Simulation summary

amorphous HfO2 with 6.7 OH per nm², reaction [C7H5O2]* + Hf(NMe2)4 → NMe2* + [C7H5O2]Hf(NMe2)3* (Hf(NMe2)4 = tetrakis(dimethylamido)hafnium) at a full inhibitor layer of benzoic acid (bound by PhCOOH + OH* → C7H5O2* + H2O; 5.0 per nm²), 1.19 nm² cell by r²SCAN+rVV10 (remark: not checked against measurements; from a constrained structure, not a true saddle; one patch of a glass that a learned potential made) => apparent barrier (transition state vs. separated reactants) 5.63 eV, activation energy from the adsorbed state 6.37 eV
bare W(110), reaction HfCp(NMe2)3 → Hf(C5H5)(NMe2)2* + NMe2* (HfCp(NMe2)3 = (cyclopentadienyl)tris(dimethylamido)hafnium) at a full inhibitor layer of 1-octanethiol (bound by OctSH → C8H17S* + ½ H2; 6.1 per nm²), less one molecule per cell,, 1.48 nm² cell by optB88-vdW//r²SCAN+rVV10 (remark: not checked against measurements; from a constrained structure, not a true saddle; the inhibitors move aside, over an unknown barrier) => apparent barrier (transition state vs. separated reactants) 8.84 eV, activation energy from the adsorbed state 9.65 eV, transition-state energy difference between the inhibited and uninhibited surfaces (inhibited − uninhibited, each at its best site) 11.08 eV
bare TiN(100), reaction Ru(cymene)(chd) → Ru(cymene)* + chd* (Ru(cymene)(chd) = (1,3-cyclohexadiene)(p-cymene)ruthenium) at a full inhibitor layer of aniline (bound by aniline → C6H6N* + ½ H2; 4.5 per nm²), 1.78 nm² cell by r²SCAN+rVV10 (remark: not checked against measurements; a surface atom is drawn up, over an unknown barrier; from a constrained structure, not a true saddle) => apparent barrier (transition state vs. separated reactants) 5.47 eV, activation energy from the adsorbed state 6.10 eV
bare Ru(0001), reaction [C2H3O2]* + Ru(acac)3 → acac* + [C2H3O2]Ru(acac)2* (Ru(acac)3 = tris(acetylacetonato)ruthenium) at a full inhibitor layer of acetic acid (bound by AcOH → C2H3O2* + ½ H2; 7.6 per nm²), less one molecule per cell,, 1.57 nm² cell by r²SCAN+rVV10 (remark: not checked against measurements; from a constrained structure, not a true saddle; its electronic state is in doubt) => apparent barrier (transition state vs. separated reactants) 4.69 eV, activation energy from the adsorbed state 5.81 eV
clean (111) facet of Cu, reaction Ru(EtCp)2 → C14H17Ru* + H* (by C-H scission; Ru(EtCp)2 = bis(ethylcyclopentadienyl)ruthenium) at a full inhibitor layer of butylsilane (bound by SiH3(nBu) → SiC4H11* + ½ H2; 6.1 per nm²), less one molecule per cell,, 1.48 nm² periodic slab model by r²SCAN+rVV10 (remark: not checked against measurements; an unconfirmed saddle) => apparent barrier (transition state vs. separated reactants) 1.96 eV, activation energy from the adsorbed state 2.81 eV, transition-state energy difference between the inhibited and uninhibited surfaces (inhibited − uninhibited, each at its best site) 2.01 eV
amorphous SiO2 with 4.1 OH/nm², reaction OH* + Si(OH)(OtBu)3 → C12H27O4Si* + H2O (Si(OH)(OtBu)3 = tris(tert-butoxy)(hydroxy)silane) at a full inhibitor layer of (dimethylamino)trimethylsilane (bound by SiMe3(NMe2) + H* → SiC3H9* + C2H7N; 2.8 per nm²), 1.45 nm² periodic slab model by r²SCAN+rVV10 (remark: not checked against measurements; one patch of a glass that a learned potential made; the slab has a lower form) => apparent barrier (transition state vs. separated reactants) 2.05 eV, activation energy from the adsorbed state 2.79 eV, transition-state energy difference between the inhibited and uninhibited surfaces (inhibited − uninhibited, each at its best site) 2.10 eV, overall reaction energy, separated reactants to separated products 1.90 eV